DFT results

At the r2SCAN+SOC level, HfTaGe4 (space group C2/m, monoclinic) shows a volume of 17 Å3/atom. At the r2SCAN+SOC level, FrYSe2 (space group R-3m, rhombohedral) (+1.6% axial strain along [11-20] at fixed cross-section) shows a theoretical direct band gap of 2.526 eV.